Calculated properties

## benitoite-type KMgO9P3
r2SCAN meta-GGA results
elastic stiffness C11: 121 GPa
elastic stiffness C12: 30.3 GPa
elastic stiffness C13: 38.6 GPa
elastic stiffness C33: 117 GPa
elastic stiffness C44: 35.1 GPa

## Al7Te10 (R32, No. 155)
r²SCAN+rVV10 and r²SCAN results
elastic stiffness C11: 42.2 GPa
elastic stiffness C12: 11.0 GPa
elastic stiffness C13: 12.7 GPa
elastic stiffness C33: 59.0 GPa
elastic stiffness C44: 16.6 GPa
elastic stiffness C14: -1.6 GPa

## Gd3InO6 (Cmc2_1, No. 36)
r²SCAN and HSE06 results
elastic stiffness C44: 44.9 GPa
elastic stiffness C55: 46.1 GPa
elastic stiffness C66: 42.7 GPa

## potassium tetracyanocuprate(I) (R3c, No. 161)
r2SCAN meta-GGA results
elastic stiffness C11: 25.8 GPa
elastic stiffness C12: 10.8 GPa
elastic stiffness C13: 15.4 GPa
elastic stiffness C33: 36.3 GPa
elastic stiffness C44: 6.1 GPa
elastic stiffness C14: 1.4 GPa

## MgZnTe2 (Pmn21)
r²SCAN+rVV10 and r²SCAN results
elastic stiffness C11: 69.1 GPa
elastic stiffness C12: 34.6 GPa
elastic stiffness C13: 26.3 GPa
elastic stiffness C22: 71.6 GPa
elastic stiffness C23: 30.1 GPa
elastic stiffness C33: 78.5 GPa

## AgInGeS4 (I-4)
r2SCAN meta-GGA results
elastic stiffness C16: 1.6 GPa

## GeHg2P4Si (I-4, No. 82)
r2SCAN meta-GGA results
elastic stiffness C16: 0.7 GPa

## ordered Ga0.25Al0.75N (Cm, No. 8)
r2SCAN meta-GGA results
elastic stiffness C11: 373 GPa
elastic stiffness C12: 111 GPa
elastic stiffness C13: 125 GPa
elastic stiffness C22: 397 GPa
elastic stiffness C23: 128 GPa
elastic stiffness C33: 374 GPa

## AsInSeSn (P3m1, No. 156)
r²SCAN+rVV10 and r²SCAN results
elastic stiffness C11: 86.8 GPa
elastic stiffness C12: 23.3 GPa
elastic stiffness C13: 17.5 GPa
elastic stiffness C33: 27.3 GPa
elastic stiffness C44: 14.3 GPa
elastic stiffness C14: -8.7 GPa

## Hf3N2O3 (Cm, No. 8)
r2SCAN meta-GGA results
elastic stiffness C46: -0.4 GPa

## MgO6Sc2Sn (R3, No. 146)
r2SCAN meta-GGA results
elastic stiffness C15: -1.8 GPa

## Cl3La3O7Si2 (P2_1, No. 4)
r2SCAN meta-GGA results
elastic stiffness C44: 46.9 GPa
elastic stiffness C55: 48.4 GPa
elastic stiffness C66: 40.6 GPa
elastic stiffness C15: 2.5 GPa
elastic stiffness C25: -3.3 GPa
elastic stiffness C35: -1.3 GPa

## calcium zinc oxysulfide (Cmc2_1, No. 36)
r2SCAN meta-GGA results
elastic stiffness C44: 34.1 GPa
elastic stiffness C55: 29.7 GPa
elastic stiffness C66: 43.4 GPa

## Ag4Ge2HgS7 (Cc, No. 9)
r2SCAN meta-GGA results
elastic stiffness C46: 0.3 GPa

## potassium sodalite (Al3ClK4O12Si3)
r2SCAN meta-GGA results
elastic stiffness C11: 117 GPa
elastic stiffness C12: 61.5 GPa
elastic stiffness C44: 41.5 GPa

## NbS4Tl3 (I-43m, No. 217)
r²SCAN+rVV10 and r²SCAN results
elastic stiffness C11: 58.1 GPa
elastic stiffness C12: 12.7 GPa
elastic stiffness C44: 2.1 GPa

## ramanite-(Rb) (RbB5O6(OH)4·2H2O)
r²SCAN+rVV10 and r²SCAN results
elastic stiffness C11: 83.0 GPa
elastic stiffness C12: 7.2 GPa
elastic stiffness C13: 10.2 GPa
elastic stiffness C22: 42.7 GPa
elastic stiffness C23: 29.8 GPa
elastic stiffness C33: 33.4 GPa

## MgHgSn2P4 (I-4)
r²SCAN+rVV10 and r²SCAN results
elastic stiffness C16: -1.0 GPa

## GeIn2MgO6 (R3, No. 146)
r2SCAN meta-GGA results
elastic stiffness C15: 5.7 GPa

## Ag2GeMgSe4 (I-4, No. 82)
r²SCAN+rVV10 and r²SCAN results
elastic stiffness C11: 67.0 GPa
elastic stiffness C12: 49.4 GPa
elastic stiffness C13: 49.1 GPa
elastic stiffness C33: 62.4 GPa
elastic stiffness C44: 12.9 GPa
elastic stiffness C66: 20.6 GPa

## BaO6TaV (P3, No. 143)
r2SCAN meta-GGA results
elastic stiffness C11: 201 GPa
elastic stiffness C12: 98.5 GPa
elastic stiffness C13: 50.3 GPa
elastic stiffness C33: 99.2 GPa
elastic stiffness C44: 32.7 GPa
elastic stiffness C14: -4.8 GPa

## BiMg2ScO6 (R3)
r2SCAN meta-GGA results
elastic stiffness C15: 1.6 GPa

## BaY6Si3B6O24F2 (P3m1)
r2SCAN meta-GGA results
elastic stiffness C11: 301 GPa
elastic stiffness C12: 107 GPa
elastic stiffness C13: 84.5 GPa
elastic stiffness C33: 215 GPa
elastic stiffness C44: 50.7 GPa
elastic stiffness C14: -7.4 GPa

## CrIn2O6Sc (R3, No. 146)
r²SCAN+U and HSE06 results
elastic stiffness C15: -1.0 GPa